[LDA on r²SCAN+rVV10 geometries] freestanding HfO2 membrane with (111) faces and 6 cation layers, derived from the monoclinic P21/c polymorph, bare slab, 2 Gd_Hf + 1 V_O per 49 Å² cell, Gd in the topmost cation layer (remark: not checked against measurements): ΔE_sol (host + bixbyite Gd2O3 → doped host + monoclinic HfO2) = -0.380 eV per Gd, doping-induced change in the vacuum level difference (dopant-side surface minus opposite surface) = -0.33 eV
[one-shot HSE06 on r²SCAN+rVV10 orbitals and geometries] a free-standing (001) film of 6 cation layers cut from antipolar orthorhombic (Pbca) ZrO2, indexed on a 10.1 × 5.3 × 5.1 Å cell, bare, doped with 2 Gd for Zr and 1 O vacancy per 53 Å² cell, dopants in the outermost cation layer (remark: not checked against measurements; includes a lasting rearrangement of the host): ΔE_sol (host + bixbyite Gd2O3 → doped host + monoclinic ZrO2) = -0.298 eV per Gd